cation-deficient wurtzite Zn₀.₆₇Mg₀.₃₃O with 2.08% of cation sites vacant to compensate Sc on 4.17% of cation sites, stress-free, one quasi-random Zn29Mg16Sc2O48 cell, uniform polarization reversal through the layered hexagonal structure
functional: r2SCAN+rVV10
remark: this method missed its lab check; real films switch at far lower fields
intrinsic coercive field from max. dE/dP along the path, forward switching: 7.3 MV/cm
intrinsic coercive field from the maximum slope of the switching path, backward: 5.7 MV/cm

polar Pca2₁ Hf₀.₅Zr₀.₅O₂ containing Lu on 6.25% of cation sites together with compensating O-site vacancies on 1.56% of O sites, (001) film at 0% biaxial strain, one quasi-random Hf15Zr15Lu2O63 cell, uniform polarization reversal with oxygen crossing the cation planes, through Pbcm
functional: r2SCAN+rVV10
remark: this method missed its lab check; real films switch at far lower fields
intrinsic coercive field from max. dE/dP along the path, forward switching: 17.7 MV/cm
intrinsic coercive field from the maximum slope of the switching path, backward: 16.3 MV/cm

cation-codoped polar orthorhombic Hf₀.₅Zr₀.₅O₂ containing La (6.25% of cation sites) and W (3.12% of cation sites), stress-free, one quasi-random Zr15Hf14La2WO64 cell, uniform polarization reversal through the tetragonal structure
functional: DFT-LDA
remark: the same calculation in r2SCAN+rVV10 missed its lab check; real films switch at far lower fields
intrinsic coercive field from max. dE/dP along the path, forward switching: 16.0 MV/cm
intrinsic coercive field from the maximum slope of the switching path, backward: 13.8 MV/cm

wurtzite-type AlN with yttrium substituted on 33.3% of the cation sites, (0001) film at +3% biaxial strain, one quasi-random Al32Y16N48 cell, uniform polarization reversal through the layered hexagonal structure
functional: DFT-LDA
remark: the same calculation in r2SCAN+rVV10 missed its lab check; real films switch at far lower fields
intrinsic coercive field from max. dE/dP along the path, forward switching: 17.2 MV/cm
intrinsic coercive field from the maximum slope of the switching path, backward: 17.3 MV/cm

polar orthorhombic (Pca21) HfO2 with La on 6.25% of the cation sites and Nb on 6.25% of the cation sites, (001) film at -2% biaxial strain, one quasi-random Hf28La2Nb2O64 cell, uniform polarization reversal with the polar and spacer layers swapping roles
functional: DFT (PBEsol)
remark: the same calculation in r2SCAN+rVV10 missed its lab check; real films switch at far lower fields
intrinsic coercive field from max. dE/dP along the path, forward switching: 13.1 MV/cm
intrinsic coercive field from the maximum slope of the switching path, backward: 14.0 MV/cm

wurtzite GaN with 8.33% Zn and 8.33% Si on the cation sublattice, (0001) film at 0% biaxial strain, one quasi-random Ga40Zn4Si4N48 cell, uniform polarization reversal through the layered hexagonal structure
functional: r2SCAN meta-GGA
remark: the same calculation in r2SCAN+rVV10 missed its lab check; real films switch at far lower fields
intrinsic coercive field from max. dE/dP along the path, forward switching: 44.6 MV/cm
intrinsic coercive field from the maximum slope of the switching path, backward: 44.2 MV/cm

polar Pca2₁ Hf₀.₅Zr₀.₅O₂ containing Ho on 6.25% of cation sites together with compensating O-site vacancies on 1.56% of O sites, stress-free, one quasi-random Hf15Zr15Ho2O63 cell, uniform polarization reversal through the tetragonal structure
functional: DFT-LDA
remark: the same calculation in r2SCAN+rVV10 missed its lab check; real films switch at far lower fields
intrinsic coercive field from max. dE/dP along the path, forward switching: 9.6 MV/cm
intrinsic coercive field from the maximum slope of the switching path, backward: 8.1 MV/cm

polar orthorhombic (Pca21) ZrO2 with uncompensated vacancies on 1.56% of the O sites, (111) film at 0% biaxial strain, Zr32O63 cell, uniform polarization reversal through the tetragonal structure
functional: DFT (PBEsol)
remark: the same calculation in r2SCAN+rVV10 missed its lab check; real films switch at far lower fields
intrinsic coercive field from max. dE/dP along the path, forward switching: 10.8 MV/cm
intrinsic coercive field from the maximum slope of the switching path, backward: 10.7 MV/cm

polar orthorhombic (Pca21) HfO2 with Mg on 3.12% of the cation sites and Ta on 6.25% of the cation sites, stress-free, one quasi-random Hf29Ta2MgO64 cell, uniform polarization reversal with the polar and spacer layers swapping roles
functional: DFT-LDA
remark: the same calculation in r2SCAN+rVV10 missed its lab check; real films switch at far lower fields
intrinsic coercive field from max. dE/dP along the path, forward switching: 19.2 MV/cm
intrinsic coercive field from the maximum slope of the switching path, backward: 18.8 MV/cm

wurtzite-type GaN with lutetium substituted on 33.3% of the cation sites, (0001) film at -1% biaxial strain, one quasi-random Ga32Lu16N48 cell, uniform polarization reversal through the layered hexagonal structure
functional: DFT (PBEsol)
remark: the same calculation in r2SCAN+rVV10 missed its lab check; real films switch at far lower fields
intrinsic coercive field from max. dE/dP along the path, forward switching: 30.1 MV/cm
intrinsic coercive field from the maximum slope of the switching path, backward: 30.3 MV/cm

cation-codoped polar orthorhombic ZrO₂ containing Mg (6.25% of cation sites) and W (6.25% of cation sites), stress-free, one quasi-random Zr28Mg2W2O64 cell, uniform polarization reversal with oxygen crossing the cation planes, through Pbcm
functional: DFT-LDA
remark: the same calculation in r2SCAN+rVV10 missed its lab check; real films switch at far lower fields
intrinsic coercive field from max. dE/dP along the path, forward switching: 14.4 MV/cm
intrinsic coercive field from the maximum slope of the switching path, backward: 13.7 MV/cm

HfO₂:La (Pca2₁, La on 6.25% of cation sites, 1.56% of O sites vacant for charge balance), dopants filling adjacent (010) cation planes in turn, stress-free, Hf30La2O63 cell, uniform polarization reversal with the polar and spacer layers swapping roles
functional: r2SCAN+rVV10
remark: this method missed its lab check; another path to the same state is lower; real films switch at far lower fields
intrinsic coercive field from max. dE/dP along the path, forward switching: 17.9 MV/cm
intrinsic coercive field from the maximum slope of the switching path, backward: 14.8 MV/cm

cation-deficient wurtzite Zn₀.₆₇Mg₀.₃₃O with 2.08% of cation sites vacant to compensate Si on 2.08% of cation sites, stress-free, one quasi-random Zn30Mg16SiO48 cell, uniform polarization reversal through the layered hexagonal structure
functional: DFT-LDA
remark: the same calculation in r2SCAN+rVV10 missed its lab check; real films switch at far lower fields
intrinsic coercive field from max. dE/dP along the path, forward switching: 11.7 MV/cm
intrinsic coercive field from the maximum slope of the switching path, backward: 10.4 MV/cm

cation-codoped polar orthorhombic ZrO₂ containing Ge (6.25% of cation sites) and Sn (6.25% of cation sites), stress-free, one quasi-random Zr28Ge2Sn2O64 cell, uniform polarization reversal through the tetragonal structure
functional: DFT-LDA
remark: the same calculation in r2SCAN+rVV10 missed its lab check; real films switch at far lower fields
intrinsic coercive field from max. dE/dP along the path, forward switching: 11.9 MV/cm
intrinsic coercive field from the maximum slope of the switching path, backward: 10.4 MV/cm

polar Pca2₁ HfO₂ with cation-site Gd and anion-site F fractions of 6.25% and 3.12% respectively, stress-free, one quasi-random Hf30Gd2O62F2 cell, uniform polarization reversal with the polar and spacer layers swapping roles
functional: r2SCAN meta-GGA
remark: the same calculation in r2SCAN+rVV10 missed its lab check; another path to the same state is lower; real films switch at far lower fields
intrinsic coercive field from max. dE/dP along the path, forward switching: 17.4 MV/cm
intrinsic coercive field from the maximum slope of the switching path, backward: 8.8 MV/cm

polar orthorhombic (Pca21) HfO2 with Mg on 6.25% of the cation sites and compensating vacancies on 3.12% of the O sites, (111) film at -2% biaxial strain, one quasi-random Hf30Mg2O62 cell, uniform polarization reversal through the tetragonal structure
functional: r2SCAN+rVV10
remark: this method missed its lab check; the tetragonal structure is distorted; real films switch at far lower fields
intrinsic coercive field from max. dE/dP along the path, forward switching: 12.5 MV/cm
intrinsic coercive field from the maximum slope of the switching path, backward: 7.9 MV/cm